* Zr2NiAl8 (P4/mmm): HISS density of states within about 0.4 eV of the Fermi energy 0.282 states/eV per atom
* TiCoPtAl (I-4m2), Hf substituting for Ti, 1 in 8: HSE06 (remark: doubtful: the average over energy may be far from the value at the Fermi level itself, and can even change the other way) density of states within about 0.4 eV of the Fermi energy 0.125 states/eV per atom
* LuCuAs2 (P4/nmm), Co substituting for Cu, 1 in 8: PBEsol density of states within about 0.4 eV of the Fermi energy 0.368 states/eV per atom, spin polarization around the Fermi energy -21.36 %, M_tot per cell 1.84 Bohr magnetons, largest on-site spin moment 1.188 Bohr magnetons
* Mg2Ni3B (R-3m), neutral Mg vacancy (V(Mg)), periodic cell with 24 atoms: r²SCAN-L density of states within about 0.4 eV of the Fermi energy 0.543 states/eV per atom
* V3Sn (P4/mmm), Pb-for-Sn substitution (Pb(Sn)), 1 out of 8: HSEsol density of states within about 0.4 eV of the Fermi energy 0.648 states/eV per atom
* MgNbPd6 (P4/mmm), Mo-for-Nb substitution (Mo(Nb)), 1 out of 4: r²SCAN+SOC (remark: doubtful) density of states within about 0.4 eV of the Fermi energy 0.461 states/eV per atom
* U2Cu4As5 (I4/mmm): PBEsol+SOC density of states within about 0.4 eV of the Fermi energy 0.969 states/eV per atom, largest on-site spin moment 1.330 Bohr magnetons, maximum on-site orbital magnetic moment (absolute value) 1.665 Bohr magnetons
* Zr3IrN (Cmcm): r²SCAN+SOC density of states within about 0.4 eV of the Fermi energy 0.534 states/eV per atom
* Sr3LaFe4O12 (Im-3m), neutral C interstitial (C(i)), periodic cell with 40 atoms: r²SCAN+rVV10 density of states within about 0.4 eV of the Fermi energy 0.248 states/eV per atom, spin polarization around the Fermi energy -36.23 %, largest on-site spin moment 3.683 Bohr magnetons
* TiNb7 (I4/mmm): HISS density of states within about 0.4 eV of the Fermi energy 1.178 states/eV per atom
* GeSe (Amm2): LDA density of states within about 0.4 eV of the Fermi energy 0.114 states/eV per atom
* Ba2P (Cmce), S-for-P substitution (S(P)), 1 out of 8: SCAN+rVV10 density of states within about 0.4 eV of the Fermi energy 0.598 states/eV per atom
* PtPd3 (P-6m2), Ga-for-Pt substitution (Ga(Pt)), 1 out of 9: HSE12s density of states within about 0.4 eV of the Fermi energy 1.138 states/eV per atom
* BaIr2BAs (I4mm): PBEsol density of states within about 0.4 eV of the Fermi energy 0.325 states/eV per atom
* Ti2Si2MoC5 (R3m), neutral Ti-on-Si antisite (Ti(Si)) (site 2 of 2), periodic cell with 40 atoms: r2SCAN density of states within about 0.4 eV of the Fermi energy 0.299 states/eV per atom
* Sr2TiTaO6 (Fm-3m), neutral Ti-on-Ta antisite (Ti(Ta)), periodic cell with 40 atoms: LDA density of states within about 0.4 eV of the Fermi energy 0.185 states/eV per atom
* Sr2CuO3 (Immm), Cl substituting for O (next to 2 Cu), 1 in 15: r2SCAN density of states within about 0.4 eV of the Fermi energy 0.156 states/eV per atom
* YCuAl2 (C2/m): rev-vdW-DF2 density of states within about 0.4 eV of the Fermi energy 0.525 states/eV per atom
* Au2Cu3InSn6 (Cm), neutral Sn vacancy (V(Sn)) (next to 4 Au and 2 Cu), periodic cell with 36 atoms: HSE06 density of states within about 0.4 eV of the Fermi energy 0.303 states/eV per atom
* ordered Sn0.125Ge0.75Si0.125 (Cm), Mn-for-Si substitution (Mn(Si)), 1 out of 4: r2SCAN (remark: doubtful: this method may have relaxed the cell to another structure than the given one) density of states within about 0.4 eV of the Fermi energy 0.110 states/eV per atom, spin polarization around the Fermi energy 8.48 %, M_tot per cell 3.406 Bohr magnetons, largest on-site spin moment 3.711 Bohr magnetons
* ordered PuSe0.25S0.75 (Pm-3m), neutral Se vacancy (V(Se)), periodic cell with 32 atoms: PBEsol density of states within about 0.4 eV of the Fermi energy 2.844 states/eV per atom, spin polarization around the Fermi energy 85.98 %, M_tot per cell 89.94 Bohr magnetons, largest on-site spin moment 4.939 Bohr magnetons
* CsCl-type PdIn, Sn-for-Pd substitution (Sn(Pd)), 1 out of 16: optB86b-vdW density of states within about 0.4 eV of the Fermi energy 0.339 states/eV per atom
* Y2AuCuSi2 (P-6m2), Ni-for-Cu substitution (Ni(Cu)), 1 out of 4: HSE06 density of states within about 0.4 eV of the Fermi energy 0.221 states/eV per atom
* Bi2Sb3GaTe9 (Cm): N12 density of states within about 0.4 eV of the Fermi energy 0.186 states/eV per atom
* BaCaGa (P4/nmm), neutral Ca-on-Ba antisite (Ca(Ba)), periodic cell with 24 atoms: r2SCAN density of states within about 0.4 eV of the Fermi energy 1.209 states/eV per atom
* Ba2Au (I4/mcm), neutral Ba vacancy (V(Ba)), periodic cell with 24 atoms: PBEsol density of states within about 0.4 eV of the Fermi energy 0.992 states/eV per atom
* Rb2NaNbOF5 (I4mm), S-for-F substitution (S(F)) (4-fold site), 1 out of 20: PBEsol (remark: doubtful: the average over energy may be far from the value at the Fermi level itself, and can even change the other way) density of states within about 0.4 eV of the Fermi energy 0.283 states/eV per atom
* Cr (Im-3m), V substituting for Cr, 1 in 32: r²SCAN+rVV10 density of states within about 0.4 eV of the Fermi energy 0.637 states/eV per atom
* HfTa2TiSe8, I substituting for Se (site 1 of 8) in a sheet, 1 in 32: r2SCAN density of states within about 0.4 eV of the Fermi energy 0.316 states/eV per atom
* SrCaPtAl (R3m), Au-for-Pt substitution (Au(Pt)), Au doping level: 14.3%: PBEsol density of states within about 0.4 eV of the Fermi energy 0.779 states/eV per atom
* ScNi7 (P-6m2), neutral Ni vacancy (V(Ni)) (site 2 of 3), periodic cell with 24 atoms: r2SCAN density of states within about 0.4 eV of the Fermi energy 1.063 states/eV per atom, spin polarization around the Fermi energy -61.83 %, M_tot per cell 8.941 Bohr magnetons, largest on-site spin moment 0.641 Bohr magnetons
* TaCoSi (Pnma), Hf-for-Ta substitution (Hf(Ta)), 1 out of 8: PBEsol density of states within about 0.4 eV of the Fermi energy 0.498 states/eV per atom